Simulation summary

| Compound | Symmetry | System | Functional | Remark | Result |
|---|---|---|---|---|---|
| ZrPd6Ga | Amm2, No. 38 | +1.5% biaxial strain in the (001) plane | GGA-PBEsol | - | cell volume per atom 15 Å3/atom |
| ZnSnSe3 | R-3 | - | HSE | doubtful: it relaxed to a cell whose proportions differ from the given one's by over 8% | heat of formation -0.5 eV/atom |
| Hf3Si2O10 | R-3m, No. 166 | - | GGA-PBEsol | - | cell volume per atom 10 Å3/atom |
| In6AlAsP2Sb4 | Cm | - | PET-MAD-S 1.6 (machine-learned potential) | - | Debye temperature derived from elastic moduli 230.9 K |
| RbBeSb | P6_3/mmc, No. 194 | - | PBEsol+D3 | without LO-TO splitting | highest Γ-point phonon frequency 502 cm-1 |
| IrPd2AgO6 | R3, No. 146 | - | SevenNet-0 (machine-learned potential) | - | minimum optical phonon frequency ω_min at the Γ point (imaginary modes negative) 65.48 cm-1 |
| VPd3 | P63/mmc | - | PBEsol+SOC | - | net spin moment 0.0 Bohr magnetons per atom |
| TiMo5Al2 | P-4m2, No. 115 | - | SevenNet-l3i5 (machine-learned potential) | - | heat of formation -0.3 eV/atom |
| PbSnMgTe3 | C2/c, No. 15 | C2 order with 71% unlike pairs | AK13 | doubtful: a label or description may not fit the structure that was computed | photon energy at which the absorption coefficient reaches 10 μm⁻¹ 1.393 eV; optical reflectivity at a wavelength of 589 nm 52.09 %; refractive index n (λ = 589 nm) 4.756; imaginary part of the refractive index at 589 nm 2.565; refractive index n (λ = 193 nm) 1.595; imaginary part of the refractive index at 193 nm 1.384 |
| CuAgZnSiSe2Te2 | C2 | - | HSE | - | cell volume per atom 26 Å3/atom |
| ScGe2SbTe5 | P3m1, No. 156 | - | optPBE-vdW | - | cell volume per atom 30 Å3/atom |
| ZnTl3AsSe4 | P1 | +0.5% biaxial strain in the (001) plane | TM | - | computed VBM–CBM gap 0.3 eV |